Within DFT-r2SCAN, Cr5SnSe8 (Cm) is found to have a states at the Fermi level per eV per atom of its element (Cr 3d) of 0.32, a states at the Fermi level per eV per atom of its element (Sn 5s) of 0.010, a states at the Fermi level per eV per atom of its element (Sn 5p) of 0.40 and a states at the Fermi level per eV per atom of its element (Se 4p) of 0.11.
Within DFT-r2SCAN, orthorhombic La2Ni4Zn5 (Fmmm) is found to have a states at the Fermi level per eV per atom of its element (La 5d) of 0.82, a states at the Fermi level per eV per atom of its element (La 4f) of 0.085, a states at the Fermi level per eV per atom of its element (Ni 3d) of 0.41 and a states at the Fermi level per eV per atom of its element (Zn 3d) of 0.012.
anti-ThCr2Si2-type Gd2BiO2 was studied in DFT-r2SCAN, where its states at the Fermi level per eV per atom of its element (Gd 5d) equals 0.056, its states at the Fermi level per eV per atom of its element (Gd 4f) equals 0.009, its states at the Fermi level per eV per atom of its element (Bi 6s) equals 0.014, its states at the Fermi level per eV per atom of its element (Bi 6p) equals 0.43 and its states at the Fermi level per eV per atom of its element (O 2p) equals 0.010.
YHfCu6 (Pmm2) was studied in DFT-r2SCAN, where its states at the Fermi level per eV per atom of its element (Y 4d) equals 0.73, its states at the Fermi level per eV per atom of its element (Hf 5d) equals 1.42 and its states at the Fermi level per eV per atom of its element (Cu 3d) equals 0.10.